Calculated properties

With rev-vdW-DF2, we obtain for CH3 overlayer on Mo(321) (surface cell area 1.11 nm²) a surface work function at 10.8 adsorbates/nm² of 3.78 eV and a mean Bader partial charge summed over each adsorbate, at 10.8 adsorbates per square nanometer of -0.50 e.
Calculations on a free-standing 0.61 nm diameter [10-10] nanowire of Ru [P63/mmc] (10 atoms per repeat) with PBEsol on rescaled r²SCAN geometries (remark: this method missed its lab check on elements' work functions) yield a work function Φ of 4.33 eV.
With r²SCAN+rVV10, we obtain for the clean Cu(110) surface after uptake of 1.4 N atoms/nm² (0.72 nm² surface cell) (remark: this method missed its lab check on level shifts) a Φ of 4.72 eV and a work-function difference, modified minus unmodified surface of 0.17 eV.